Cu2Al5 (I4/mmm, no. 139), (100) biaxial strain, ε∥ = -2.25%, ε⊥ = 0 | r²SCAN | average DOS within approximately ±0.2 eV of the Fermi level: 0.330 states/eV per atom | E_strained − E_unstrained: 12.47 meV per atom | half-trace of the in-plane stress tensor (compression negative): -6.237 GPa
YNiIn (P-62m, no. 189) | WC | average DOS within approximately ±0.2 eV of the Fermi level: 0.811 states/eV per atom
Ba2AuCuAs2 (P-6m2, no. 187), under 8 GPa | HSE03 | average DOS within approximately ±0.2 eV of the Fermi level: 0.036 states/eV per atom
Ni2AuSn (F-43m) | r²SCAN | average DOS within approximately ±0.2 eV of the Fermi level: 0.584 states/eV per atom | average Fermi velocity: 6.176 10⁵ m/s
BaSrMnZn2As2O2 (I4mm, no. 107) | r²SCAN | average DOS within approximately ±0.2 eV of the Fermi level: 0.058 states/eV per atom | spin polarization near EF: 38.35 % | highest spin magnetic moment among all atomic sites: 4.345 μ_B
Ti2MoRh (Fm-3m, no. 225), lattice fixed to that of Ti2MoCo | HSE | average DOS within approximately ±0.2 eV of the Fermi level: 0.535 states/eV per atom | average Fermi velocity: 5.268 10⁵ m/s
HfPd2Se6 (C2/m, no. 12), -2% (010) biaxial strain | rVV10 | average DOS within approximately ±0.2 eV of the Fermi level: 0.266 states/eV per atom | E_strained − E_unstrained: 4.437 meV per atom | half-trace of the in-plane stress tensor (compression negative): -1.501 GPa
Au3Sn4 (R-3m, no. 166) | GGA-PBEsol | average DOS within approximately ±0.2 eV of the Fermi level: 0.425 states/eV per atom